Formula, System, Theory, Remark, Result
clean alpha-Al2O3 (0001), "ordered monolayer of the phosphonic acid C11H25O4P (R-PO(OH)2 → RPO3H* + H*, R = 11-hydroxyundecyl, H* on a surface anion)", BEEF-vdW on rev-vdW-DF2 geometries, "this kind of calculation missed its lab check; at one density or more, protons moved, so the layer isn't quite the equation's product; at one density or more, includes a rearrangement of the surface", "packing density with the lowest energy per molecule (out of 2.56, 3.41 and 5.11) 2.56 molecules/nm²"
bare monoclinic HfO2(001), "ordered monolayer of the thiol C12H23F3S (R-SH → RS* + H*, R = 12,12,12-trifluorododecyl, H* on a surface anion)", rev-vdW-DF2, "this kind of calculation missed its lab check; at one density or more, includes a rearrangement of the surface", packing density with the lowest energy per molecule (out of 2.53 and 3.79) 2.53 molecules/nm²
clean Cu(111) single-crystal surface, "ordered monolayer of the phosphonic acid C6H7O3P (R-PO(OH)2 → RPO3H* + ½ H2, R = phenyl)", rev-vdW-DF2, this kind of calculation missed its lab check, "packing density with the lowest energy per molecule (out of 3.64, 4.55 and 5.21) 4.55 molecules/nm²"